| Crystal | System | Method | Remark | Result |
|---|---|---|---|---|
| the gas-phase dissociative ionization e⁻ + CoCl2(OH) → CoCl(OH) + Cl⁺ + 2 e⁻ | - | CCSD(T)//ωB97X-D3(BJ) | not checked against measurements | thermochemical reaction threshold ΔE(0 K) 14.95 eV |
| RuCpEt(CO)2 adsorbed on amorphous Si3N4 with 4.3 NH2 and 4.3 NH per nm² | non-dissociative adsorption, θ = 0.86 nm⁻² | r2SCAN+rVV10 | one small patch, and a learned potential made the glass; the surface is metastable, as it has a lower form; at best metastable, as a reacted form is lower in r2SCAN+rVV10 | sum of the net atomic Bader charges over the adsorbate -0.03 e; E$_{vac}$(after adsorption) − E$_{vac}$(before adsorption) 0.56 eV |
| adsorption system of HfCl$_{4}$ on hydroxylated Y$_{2}$O$_{3}$(111) (bixbyite), 3.1 bridging OH nm^-2 | non-dissociative adsorption, θ = 0.52 nm⁻² | r2SCAN+rVV10 | at best metastable, as a reacted form is lower in r2SCAN+rVV10; a bond of the surface opens | shortest bond length between an Cl atom of the adsorbate and an Y atom of the surface 2.90 Å; shortest bond length between an Hf atom of the adsorbate and an O atom of the surface 2.02 Å; shortest O-H···Cl hydrogen bond length, from surface H to acceptor Cl 2.41 Å; maximum change in Hf–Cl bond length upon adsorption 0.279 Å |
| the second intermediate in the aqueous cleavage of the Si-O bond of Si(OH)2F-OSi(OH)3 (a cluster model of SiO2) by water (helped by NH3) | 3 further explicit waters, etchant at 1 mol/L, associative path; at this point: adduct | B3LYP-D4/C-PCM | - | Si–O(leaving group) distance 1.746 Å |